yttrium aluminum nitride Y3AlN (Pm-3m, No. 221), Ge_Al defect, 1 in 7
functional: hybrid DFT (HSE06)
ΔE_sub: -0.29 eV

Ca5InGa2 (I4/mcm)
functional: hybrid DFT (HSE06)
formation enthalpy: -0.42 eV/atom

Sc2SbTe (R-3m)
functional: hybrid DFT (HSE06)
near-Fermi-level density of states (DOS, window half-width ≈ 0.2 eV): 0.418 states/eV per atom
Fermi velocity averaged over the Fermi surface: 5.983 10⁵ m/s

PbSn4SeTe4 (100) surface (I4/mmm, No. 139), 8.8 Å film
functional: DFT (r2SCAN)
valence band maximum below the vacuum level: 4.58 eV

ordered In0.5Ga0.25Al0.25P (Pc, No. 7), Al_i^0 defect, 32-atom cell, from the pure elements
functional: optB88-vdW
remark: doubtful: it includes the strain energy of another functional's geometry
formation energy E_f: 2.81 eV

Na2MgH4Se2O10 (P-1, No. 2), Pb_Na defect, 1 in 4
functional: DFT (LDA)
remark: doubtful
theoretical max. energy gap near EF: 1.216 eV

AgSnMnTe3, (001) film, about 9 Å thick (on the ordered crystal's own axes), with S for the outermost Te
functional: DFT (r2SCAN)
largest local magnetic moment (spin contribution): 4.192 μB

magnesium indium nitride Mg2InN (R-3m, No. 166), Mg_In^0 defect, 28-atom cell
functional: SOGGA
near-Fermi-level density of states (DOS, window half-width ≈ 0.4 eV): 0.254 states/eV per atom

V3C (Pmmn)
functional: PET-OMat-S (machine-learned potential)
remark: without LO-TO splitting
highest-frequency Γ mode without LO–TO splitting: 755 cm-1

AlB2-type YbB2, V_Yb^0 defect, 54-atom cell, B-rich
functional: DFT-PBEsol
formation energy E_f: 2.60 eV

Mg-Al-Sn compound Mg4AlSn (P4/mmm, No. 123), (101) slab, 11.6 Å film
functional: vdW-DF-C09
remark: doubtful: it includes the strain energy of another functional's geometry
surface energy σ: 0.76 J m⁻²

AsSBr (P2_1/m, No. 11)
functional: PET-OMAD-S+D3(BJ) (machine-learned potential)
frequency of the lowest Γ-point optical mode (negative values denote imaginary frequencies): 76.56 cm-1

ordered W0.75Mo0.25SeTe (Pm, No. 6)
functional: optB88-vdW
formation enthalpy: -0.29 eV/atom

Ta-Mn-Ni-Rh compound TaMnNi3Rh3 (Amm2, No. 38)
functional: MACE-MPA-0 (machine-learned potential)
polycrystalline shear modulus in the Voigt-Reuss-Hill approximation: 106.7 GPa
polycrystalline Young's modulus (Hill): 275.2 GPa
highest phonon frequency at q = 0 for the cell used in the calculation: 240.7 cm-1
ΔE_mix vs. P4/mmm TaMnRh6 and P4/mmm TaMnNi6: -3.088 meV/atom
polycrystalline Poisson's ratio ν (Hill average): 0.290
polycrystalline longitudinal sound velocity: 5.690 km/s

Ca3STe2 (P6_3/mmc, No. 194)
functional: r2SCAN+SOC
conduction-band effective mass: 0.47 m0

calcium molybdenum telluride CaMo6Te6 (P-6, No. 174), Te_i^0 defect, 26-atom cell, from the pure elements
functional: AM05
remark: doubtful: it includes the strain energy of another functional's geometry
formation energy E_f: 1.71 eV